Formula, Symmetry, Method, Bulk modulus [GPa]
WSTe, "P-6m2, No. 187", PBE+D3(BJ), 58